DFT results

PBEsol on HSE06 geometries gives interstitial Mo in wurtzite GaN [P63mc] (charge +2, spin 1, about Cs symmetry, nucleus: N with 4 Ga at 1.99 to 2.06 Å and 1 Mo at 2.25 Å, 2.25 Å from the atom with the most spin, mean of 2 alike) an isotropic part of the nitrogen-14 hyperfine tensor of 1.73 MHz, a ¹⁴N anisotropic hyperfine constant b (A∥ = a + 2b) of 1.29 MHz, a ¹⁴N NQCC of -0.58 MHz and a net spin within the atom's Voronoi cell of 0.063 electrons.
PBEsol on HSE06 geometries gives the V_B-S_N complex in c-boron nitride (charge -1, spin 1/2, about C3v symmetry, nucleus: N with 4 B at 1.57 Å, 2.87 Å from the atom with the most spin, mean of 3 alike) an isotropic part of the nitrogen-14 hyperfine tensor of 3.69 MHz, a ¹⁴N anisotropic hyperfine constant b (A∥ = a + 2b) of 1.09 MHz, a ¹⁴N NQCC of 0.19 MHz and a net spin within the atom's Voronoi cell of 0.018 electrons.
PBEsol on HSE06 geometries gives the C_N-C_N complex in 2H-aluminium nitride (charge +3, spin 1/2, about Cs symmetry, nucleus: N with 5 Al at 1.87 to 2.19 Å, 4.34 Å from the atom with the most spin) an isotropic part of the nitrogen-14 hyperfine tensor of 3.65 MHz, a ¹⁴N anisotropic hyperfine constant b (A∥ = a + 2b) of 0.87 MHz, a ¹⁴N NQCC of 1.05 MHz and a net spin within the atom's Voronoi cell of 0.018 electrons.
DD-PBE0 on HSE06 geometries predicts that the Se_N defect in β-trisilicon tetranitride [P63/m] (charge +2, spin 1/2, on the N site with 3 Si at a mean 1.73 Å, about C3h symmetry, nucleus: N with 3 Si at 1.73 Å, 5.76 Å from the atom with the most spin, mean of 2 alike) has an isotropic part of the nitrogen-14 hyperfine tensor of 0.72 MHz, a ¹⁴N anisotropic hyperfine constant b (A∥ = a + 2b) of 0.70 MHz, a ¹⁴N NQCC of -2.11 MHz and a net spin within the atom's Voronoi cell of 0.012 electrons.